the gas-phase reaction Hf(CH3O)(MeCp)2(CH3) + Si(NH2)4 → Hf(NHSi(NH2)3)(CH3O)(MeCp)(CH3) + MeCpH, second reactant: a molecular model of an amino group; surface modeled: silicon nitride; MeCpH: 1-methylcyclopentadiene; ωB97M-V//ωB97X-D3(BJ) (remark: another of the model's groups binds in the highest saddle, which may lie too low); Eckart tunnelling correction κ for the highest-energy TS at 100 °C: 5.3; Eckart tunnelling correction κ for the highest-energy TS at 200 °C: 2.6; Eckart tunnelling correction κ for the highest-energy TS at 300 °C: 1.9; Eckart tunnelling correction κ for the highest-energy TS at 400 °C: 1.6
Cu (copper) in Fm-3m, no. 225, kink in the close-packed A ledge with a square microfacet on the (111) surface plane, calculated on vicinal (15 13 23) with 8.3 Å wide terraces and a kink–kink distance of 11.4 Å, no reconstruction; r2SCAN+rVV10 on rescaled PBEsol geometries (remark: this method missed its lab check; not converged with the slab's thickness or the k-mesh); energy cost of forming a single kink: 146 meV; average distance between independent, thermally generated kinks as estimated at 25 °C: 37 nm; average distance between independent, thermally generated kinks as estimated at 200 °C: 4.8 nm; average distance between independent, thermally generated kinks as estimated at 400 °C: 1.8 nm
a single Pt adatom on Ta(110); RPBE (remark: the same calculation in r2SCAN+rVV10 missed its lab check on metal adatoms); adsorption energy relative to the free atom (negative = bound): -6.546 eV
diamond cubic Si in Fd-3m, Mn migration by the interstitial mechanism, path: the lowest for long-range travel, charge +1; GGA-PBEsol (remark: the same calculation in r2SCAN missed its lab check); migration volume ΔV_m = ∂E_m/∂P: 7.5 Å3; dE_m/dε for in-plane biaxial strain, (001) plane (ε > 0 in tension, min. over orientations): -78 meV/%; strain derivative of the migration barrier for biaxial strain in the (001) plane (tensile positive), maximum over orientations: -40 meV/%; lowest (signed) strain coefficient of the migration energy among orientations, under uniaxial tension along [110]: -47 meV/%; (∂E_m/∂ε)_max over orientations, uniaxial stress along [110], tension positive: -16 meV/%
In-Ga-Zn oxide (amorphous, 5:1:3 metal atomic ratio), O atom (bonded to 3 In and 1 Ga; 3.71 Å from the defect) at interstitial H (charge -1; as a hydroxyl; nearest metals Ga at 2.4 Å, Ga at 2.6 Å, Zn at 2.6 Å, In at 2.7 Å and In at 2.8 Å); r2SCAN meta-GGA (remark: not checked against measurements; a learned potential made the glass; it may ionize in a larger cell; metals trap two of the electrons, and in HSE06 such forms are almost never as stable as charge +1; includes a lasting rearrangement of the glass; without the cell's charged background, about 0.2 eV higher per unit of positive charge; with the core hole its sign may differ); initial-state oxygen 1s core-electron binding energy minus its mean value in the film without defects: 0.32 eV; initial-state oxygen 1s core-electron binding energy minus that of the same atom without the defect: 0.11 eV
amorphous In-Ga mixed oxide with a molar In-to-Ga ratio of 3:1, O atom (neighbours In at 2.15 Å (which has 5 O), In at 2.16 Å (5 O), In at 2.30 Å (6 O), In at 2.33 Å (6 O); 1.95 Å from the defect) at an O vacancy (charge +2; the missing O was bonded to 4 In; nearest metals In at 2.0 Å, In at 2.2 Å, In at 2.3 Å, In at 3.0 Å and Ga at 3.2 Å); r2SCAN meta-GGA (remark: not checked against measurements; a learned potential made the glass; without the cell's charged background, about 0.2 eV higher per unit of positive charge; with the core hole its sign may differ); initial-state oxygen 1s core-electron binding energy minus its mean value in the film without defects: 0.60 eV; initial-state oxygen 1s core-electron binding energy minus that of the same atom without the defect: 1.09 eV
dissociation of adsorbed CHCHCC into adsorbed C2H2 and C2 on the Si-terminated CoSi2(111) surface; rev-vdW-DF2 (remark: this method missed its lab check); intrinsic activation energy of the surface step, from the adsorbed reactant: 1.03 eV
clean α-MoO3(010) surface, ligand transfer O* + BBr3 → O-BBr2* + Br*, which hands Br to a top Mo atom (originally bonded to 6 O), cell area 1.29 nm²; transition-state theory on rev-vdW-DF2//r2SCAN+rVV10 (remark: not checked against measurements; a higher saddle may lie on the way; its electronic state is in doubt; the saddle covers only a later part of the step; the slab may be too thin); log10 k_ads→TS (s⁻¹) at 150 °C, adsorbed state as reactant: 6.3; log10 k_ads→TS (s⁻¹) at 250 °C, adsorbed state as reactant: 7.5; log10 k_ads→TS (s⁻¹) at 350 °C, adsorbed state as reactant: 8.3
Ir(100) slab, initially bare, with H surface coverage of 20.4 atoms per square nanometre, cell area 1.18 nm²; r2SCAN+rVV10; Q_Bader (mean) of added H bound to 2 Ir: -0.10 e; d(H-Ir), mean for added H bonded to 2 Ir: 1.765 Å
In-Ga-Zn oxide (amorphous, 1:3:2 metal atomic ratio), O atom (bonded to 1 In and 2 Ga; 3.19 Å from the defect) at interstitial H (charge -1; as a hydroxyl; nearest metals Ga at 2.4 Å, Zn at 2.7 Å, Ga at 2.9 Å, In at 3.1 Å and In at 3.2 Å); HSE06 on r2SCAN geometries (remark: such values missed their lab check; a learned potential made the glass; metals trap two of the electrons, and in HSE06 such forms are almost never as stable as charge +1; includes a lasting rearrangement of the glass); ¹⁷O C_Q: 2.81 MHz
Y/W co-doped tetragonal Hf0.5Zr0.5O2 (P42/nmc) with 12.5% Y and 6.25% W on the cation sites, zero pressure, one Hf13Zr13Y4W2O64 SQS; GGA-PBEsol (remark: not checked against measurements; the tetragonal cell is distorted, and is tetragonal only on average); mean electronic dielectric constant: 5.31
Hf3Al3C5 in P63/mmc, no. 194, after r2SCAN structural relaxation; HSE06 + Boltzmann transport with a constant relaxation time (remark: the same calculation in r2SCAN missed its lab check on Hall coefficients for a constant mean free path; so anisotropic that a polycrystal's value can lie far from the mean; numerically unsure, as it hardly conducts in one direction); ordinary low-field Hall coefficient R_H for B ∥ a at 295 K (negative for electrons): -6.08 ×10⁻¹⁰ m³/C; initial slope dρ_H/dB of the ordinary Hall resistivity at 295 K for B ∥ c (negative if electron-like): -5.26 ×10⁻¹⁰ m³/C; ordinary ⟨R_H⟩ (295 K, B → 0, orientation average): -5.81 ×10⁻¹⁰ m³/C
monoclinic (P21/c) ZrO2 with uncompensated vacancies on 3.12% of the O sites, stress-free, Zr32O62 cell; r2SCAN+rVV10; effective coordination number (ECN) of Zr: 6.5; average bond length of Zr: 2.141 Å; effective coordination number (ECN) of O: 3.4; average bond length of O: 2.141 Å
an isolated pair of neutral Li and Au atoms, lowest electronic state found, relative to the separate atoms; scalar-relativistic ωB97M-V (remark: not checked against measurements); interaction energy at a separation of 1.5 Å: 1.800 eV; interaction energy at a separation of 1.6 Å: 0.218 eV; interaction energy at a separation of 1.8 Å: -1.617 eV
perovskite SrTiO3 with 4 Ca for Sr in 8 formula units, one quasi-random cell, (110) film at -2% biaxial strain, space group Pm; r2SCAN+rVV10 (remark: not checked against measurements; for one orientation of the dopants); O weight at the valence band maximum (VBM): 0.97; Ti character of the CBM: 0.93
dissociation of adsorbed Ta(CH3O)2 into adsorbed Ta(CH3O) and CH3O on the Si-terminated TaSi2(10-12) surface; harmonic transition-state theory on rev-vdW-DF2 (remark: this method missed its lab check on barriers); log10(k_f/s⁻¹) at 200 °C: 11.3; log10(k_f/s⁻¹) at 300 °C: 11.6; log10(k_f/s⁻¹) at 400 °C: 11.8; log10 of the reverse reaction rate per site in s⁻¹ at unit coverages and 300 °C: 10.1